We ran rev-vdW-DF2//r²SCAN+rVV10 on the reaction Cd* + 2 F* + Zn(C2H5)2(g) → Cd vacancy + CdF(C2H5)(g) + ZnF(C2H5)(g) at a top Cd atom (originally bonded to 7 F) on (111) facet of CdF2 (surface unit cell of 1.50 nm²) (remark: r2SCAN+rVV10 missed its lab check on which materials etch) and found that its overall reaction energy, normalized per atom removed is 2.96 eV.